Simulation summary

HISS+SOC gives Zr<sub>2</sub>HfTi (#123) a calculated band gap E<sub>g</sub> of 0.00 eV. SCAN gives HfTeSe<sub>4</sub> (#12) a calculated band gap E<sub>g</sub> of 0.74 eV.